Simulation summary

isolated neutral Fe–Pb atom pair, pair energy minus the sum of the isolated-atom energies, lowest state found
functional: scalar-relativistic r²SCAN
remark: not checked against measurements; lacks spin-orbit coupling, which matters here
interaction energy (1 Å apart): 189.5 eV
interaction energy (1.1 Å apart): 123.6 eV
interaction energy (1.2 Å apart): 80.97 eV
interaction energy (1.3 Å apart): 52.63 eV
interaction energy (1.4 Å apart): 34.25 eV
interaction energy (1.5 Å apart): 21.64 eV

the gas-phase silylation WH2Cp2 + SiH4 → WH2(SiH3)Cp + CpH
functional: ωB97X-D3(BJ)
transition-state entropy at 298 K and 1 bar (relative to the separated reactants, singlet path, step 2 of 2): -136.9 J/(mol K)
zero-point contribution to the transition-state enthalpy (relative to the separated reactants, singlet path, step 2 of 2): 1.9 kJ/mol

beta-Si3N4, B atom occupying a Si lattice site, charge 0, spin 1/2, about Cs symmetry, nucleus: N with 3 Si at 1.74 to 1.75 Å, 2.81 Å from the atom with the most spin, mean of 2 alike
functional: r²SCAN on HSE06 geometries
quadrupole coupling eQVzz/h of ¹⁴N: -1.46 MHz
net spin on the atom (in its Voronoi cell): 0.092 electrons

isolated neutral Ag–Cs atom pair, pair energy minus the sum of the isolated-atom energies, lowest state found
functional: scalar-relativistic PBE0
remark: not checked against measurements
interaction energy (0.8 Å apart): 719.8 eV
interaction energy (0.9 Å apart): 457.3 eV
interaction energy (1 Å apart): 288.0 eV
interaction energy (1.1 Å apart): 182.4 eV
interaction energy (1.2 Å apart): 117.1 eV
interaction energy (1.3 Å apart): 76.34 eV

second transition state in the aqueous cleavage of the P-O bond of [PH(O)2-OCH2CH3]⁻ by OH⁻, 3 further explicit waters, etchant at 1 mol/L, associative path; at this point: P-O breaks and H transfer
functional: B3LYP-D4/C-PCM
remark: continuum solvation is poor at so high a charge
P-O distance (bond to the leaving group): 2.062 Å
magnitude of the imaginary frequency: 126 cm-1

amorphous In-Ga oxide (In:Ga = 3:1), O atom (neighbours In at 2.06 Å (which has 5 O), In at 2.16 Å (6 O), In at 2.19 Å (6 O), In at 2.32 Å (6 O)), defect-free, quenched sample 2, 1 eV broadening, energy scale calibrated to ZnO's measured peak
functional: LAK with a full core hole on r²SCAN geometries
remark: not checked against measurements; a learned potential made the glass
peak cross-section of the O K-edge absorption (1st of 3 peaks): 1.07 Mb
peak cross-section of the O K-edge absorption (2nd of 3 peaks): 0.67 Mb
peak cross-section of the O K-edge absorption (3rd of 3 peaks): 0.58 Mb

clean α-Al2O3(0001) surface, C atom (in C9H24HfN3; bonded to 3 H and C; 3.2 Å above the adsorbate-free surface's top heavy atom; one of 2 alike) of the adsorbed product of the step Hf(NEtMe)4 → Hf(NEtMe)3* + NEtMe*, surface concentration Γ = 0.73 nm⁻²
functional: HSE06 ΔSCF on r²SCAN+rVV10 geometries
remark: not checked against measurements; the product may have lower forms
core-level C 1s binding-energy shift (relative to C bonded to 3 H and C in gaseous Hf(NEtMe)4): -0.37 eV

unmodified HfO2(001) in the monoclinic phase, ordered monolayer of the sulfonic acid C8H18O3S (R-SO3H → RSO3* + H*, R = octyl, H* on a surface anion)
functional: BEEF-vdW on rev-vdW-DF2 geometries
remark: not checked against measurements; a small difference, which magnifies errors; at one density or more, includes a rearrangement of the surface
reaction energy per added molecule (on going from 2.53 to 3.79 per nm², negative if favourable): -2.0 eV

amorphous Si4O5N2, reaction Si-N + NH3 → Si-NH2 + H-N of one molecule with one Si-N bond, at one 1.84 Å bond picked for a low transition state and for a low product, with the attacked Si bonded to 3 O and 1 N, and the leaving N to 3 Si at angles of 110° and 142° to the bond
functional: rev-vdW-DF2 on r²SCAN+rVV10 geometries
remark: the same calculation in r2SCAN+rVV10 missed its lab check on reaction energies; a learned potential made the glass; the molecule falls apart with no barrier
reaction energy (from the free gas and the empty glass, negative if favourable): -1.43 eV

amorphous In-Ga-Zn oxide (In:Ga:Zn = 1:4:1), Ga atom (bonded to 4 O at 1.82 to 1.94 Å), defect-free, quenched sample 2
functional: r²SCAN with semicore states
remark: such values missed their lab check; a learned potential made the glass
quadrupole coupling C_Q of ⁷¹Ga: 25.9 MHz

gaseous CoOBr, name: bromooxocobalt
functional: ωB97M-V//ωB97X-D3(BJ)
remark: spin-contaminated
Br 4p share of the orbital emptied by vertical ionization: 91 %
Co 3d share of the orbital emptied by vertical ionization: 6 %
root-mean-square radius of the orbital emptied by vertical ionization: 1.4 Å

a shorted capacitor of wurtzite Ga0.67Sc0.33N (0001) between N-ended WN(0001) electrodes, 8 cation planes thick, ordered alloy with zigzag chains of the rarer cation, NiAs-type WN strained to fit the film, abrupt single-domain model, at the interface that the polarization points away from
functional: r²SCAN+rVV10
remark: not checked against measurements; an electrode reconstructed
distance from the film's outermost cations to the electrode's first plane: 2.24 Å
buckling of the electrode's first plane: 0.18 Å
Bader charge of the nearer half of the electrode: -1.71 e/nm²
mean Bader charge of the film's outermost N: -1.21 e
greatest height of the film's N beyond its outermost cations: 0.80 Å

reaction Co(acac)* → Co(CH3C(O)CHC(CH2)O)* + H* on Al/Co-terminated CoAl(110), acac: acetylacetonate
functional: rev-vdW-DF2
remark: this method missed its lab check; the program warned about an electronic state
activation barrier from the adsorbed reactant: 0.85 eV

Si(111) surface covered with SiO2, Si dangling bond (backed by three Si, a centre of the Pb family) near the interface, in the silicon, 0.8 Å away from interface 2
functional: DFT-r2SCAN
remark: one site in one model; one charge is only metastable; the same calculation in HSE06 failed its lab check
transition level above valence band of Si (+1/0): -0.15 eV

H3PO4-induced splitting of GeH2(OH)-TeGeH3 (GeTe model cluster) at its Ge–Te bond under aqueous conditions, microsolvated by 3 additional H2O, c(etchant) = 1 mol/L, direct path without an adduct
functional: ωB97M-V/SMD//B3LYP-D4
remark: this method missed its lab check; the vibrations don't confirm a saddle
Gibbs energy barrier at 25 °C (largest rise from the reactants or any minimum reached first): 73.5 kJ/mol
log10 of the Eyring rate per bond in s⁻¹ (25 °C, 1 mol/L of etchant): -0.1
log10 of the second-order Eyring rate constant per bond in L mol⁻¹ s⁻¹ (25 °C, dilute limit): -0.1

diamond (C), substitutional Zr, neutral, defect concentration 1 × 10²⁰ cm⁻³
functional: r²SCAN + T-matrix and Boltzmann transport
remark: this method missed its lab check
mean phonon-defect scattering rate from the force-constant change alone (4 THz): 0.52 ns⁻¹
mean phonon-defect scattering rate from the force-constant change alone (6 THz): 2.8 ns⁻¹
mean phonon-defect scattering rate from the force-constant change alone (8 THz): 11 ns⁻¹
mean phonon-defect scattering rate from the force-constant change alone (12 THz): 190 ns⁻¹
mean phonon-defect scattering rate from the force-constant change alone (16 THz): 190 ns⁻¹
mean phonon-defect scattering rate from the force-constant change alone (24 THz): 140 ns⁻¹